Compound	Symmetry	lab value	Theory	Result
YBS3O12	C2/c	-	DFT-r2SCAN	energy of formation -1.99 eV per atom
Ca3Au2Sb	P-3m1	-	DFT-r2SCAN	unscreened plasma energy of free electrons 2.63 eV; least unscreened plasma energy over polarisations 1.97 eV; lowest plasmon 11.83 eV; plasmonic quality −ε1/ε2 at 633 nm 0.15; sunlight absorbed by an opaque piece 47 %; daylight through a 10 nm film 34 %
Sr4Pd3Au	Pmm2	-	DFT-r2SCAN	volume 27.8 Å³ per atom
Y5ScZn6	Cmmm	-	DFT-r2SCAN	interband ε2 (3 eV) 13; interband ε2 (5 eV) 5.0
CmNi2Pt3	P6/mmm	-	DFT-r2SCAN	states at the Fermi level 0.85 per eV per atom
AgCrP2O7	P2_1/c	-	r²SCAN+U	distance to the next valence band of its spin 0.00 eV
Sr2LaSe3	C2/m	-	r²SCAN+rVV10	reflectance (450 nm) 13 %; reflectance (550 nm) 8 %; reflectance (633 nm) 8 %; reflectance (650 nm) 8 %
Sr2Mg4Zn3Ga	P-4m2	-	DFT-r2SCAN	colour CIELAB (L*) 87; colour CIELAB (a*) 4; colour CIELAB (b*) 11; colour CIELAB (C*) 12
Sr2Pd4GeP3	P-4m2	-	DFT-r2SCAN	electrons per atom (filled shells, P 3p) 3.9; band centre from the Fermi level (filled shells, P 3p) -3.70 eV
CdO	R3m	CdO (Fm-3m): smallest direct gap 2.26 eV (polycrystal, optical, degenerate n-type, annealed at 900 C, Burstein-shifted, photocurrent spectroscopy), optical gap 2.2 eV	DFT-HSE06	computed least direct gap 1.06 eV; computed band gap with spin-orbit coupling 1.04 eV; computed least direct gap with spin-orbit coupling 1.04 eV
ScPdPt	Cmcm	-	DFT-r2SCAN	permittivity at 633 nm (ε1) 2.1; permittivity at 633 nm (ε2) 16
PuAm2O6	P-3m1	-	DFT-r2SCAN	net moment 1.56 μB per atom
Ba2Sr2Bi2O	I4/mmm	-	r²SCAN+rVV10	energy of formation -1.78 eV per atom
Al2C	P6_3/mmc	-	r²SCAN + spin-orbit coupling	valence spin splitting 0.00 meV; valence spin splitting coefficient α 0.00 eV Å; conduction spin splitting 0.00 meV; conduction spin splitting coefficient α 0.00 eV Å
V3Ag	Cmmm	-	DFT-r2SCAN	wavelength (dip in reflectance) 420 nm; reflectance (dip in reflectance) 52 %
Y2InBi	Cmcm	-	r²SCAN+rVV10	reflectance (450 nm) 40 %; reflectance (550 nm) 44 %; reflectance (633 nm) 44 %; reflectance (650 nm) 44 %